r2SCAN+rVV10 gives Ba12CuAu5 intermetallic [#12] a nearest-neighbour Ba–Cu distance of 3.22 Å and a nearest-neighbour Ba–Au distance of 3.25 Å.
r2SCAN meta-GGA gives SmPtGe [Pnma] a nearest-neighbour Pt–Ge distance of 2.56 Å and a nearest-neighbour Sm–Pt distance of 3.05 Å.
r2SCAN meta-GGA gives YAl intermetallic [#57] a distance between nearest aluminum atoms of 2.72 Å and a nearest-neighbour Y–Al distance of 3.07 Å.
r2SCAN meta-GGA predicts that FeNi intermetallic [#12] has a nearest-neighbour Fe–Ni distance of 2.44 Å.
r2SCAN meta-GGA gives the lanthanum cobalt germanide La3CoGe3 [#12] a nearest-neighbour Co–Ge distance of 2.44 Å, a distance between nearest germanium atoms of 2.68 Å and a nearest-neighbour La–Ge distance of 3.04 Å.
r2SCAN meta-GGA gives Li4IrAgSn2 intermetallic [#115] a nearest-neighbour Ir–Sn distance of 2.69 Å, a nearest-neighbour Li–Sn distance of 2.69 Å, a distance between nearest lithium atoms of 2.74 Å and a nearest-neighbour Li–Ag distance of 2.80 Å.
r2SCAN meta-GGA gives SrAg2Sn2 [P4/nmm] a nearest-neighbour Ag–Sn distance of 2.70 Å and a nearest-neighbour Sr–Sn distance of 3.55 Å.
r2SCAN meta-GGA predicts that Sc6MgFe2 intermetallic [#71] has a distance between nearest iron atoms of 2.20 Å, a nearest-neighbour Sc–Fe distance of 2.63 Å and a nearest-neighbour Sc–Mg distance of 2.95 Å.
r2SCAN meta-GGA predicts that YIr2O6 [P-31m] has a nearest-neighbour Ir–O distance of 1.98 Å and a nearest-neighbour Y–O distance of 2.29 Å.
r2SCAN meta-GGA predicts that Ba5CaAu3 intermetallic [#10] has a nearest-neighbour Ca–Au distance of 3.00 Å and a nearest-neighbour Ba–Au distance of 3.25 Å.
r2SCAN+U predicts that Na2CeVO4 [P2/m] has a nearest-neighbour V–O distance of 2.16 Å, a nearest-neighbour Ce–O distance of 2.22 Å and a nearest-neighbour Na–O distance of 2.38 Å.
r2SCAN meta-GGA gives C14 FeBe2 [#194] a distance between nearest beryllium atoms of 2.05 Å and a nearest-neighbour Fe–Be distance of 2.43 Å.
r2SCAN meta-GGA predicts that Sr2Pt3AuGa4 intermetallic [#115] has a nearest-neighbour Pt–Ga distance of 2.51 Å, a nearest-neighbour Au–Ga distance of 2.58 Å and a nearest-neighbour Sr–Pt distance of 3.37 Å.
r2SCAN meta-GGA predicts that the lanthanum iron silicide LaFe2Si2 [#139] has a nearest-neighbour Fe–Si distance of 2.38 Å and a nearest-neighbour La–Si distance of 3.20 Å.
r2SCAN+rVV10 predicts that HgPuO2(TeO3)2 [#12] has a nearest-neighbour Pu–O distance of 1.76 Å, a nearest-neighbour Te–O distance of 1.88 Å and a nearest-neighbour Hg–O distance of 2.05 Å.
r2SCAN+rVV10 predicts that Rb3LiCe2S6 [C2/m] has a nearest-neighbour Ce–S distance of 2.74 Å, a nearest-neighbour Li–S distance of 2.82 Å and a nearest-neighbour Rb–S distance of 3.26 Å.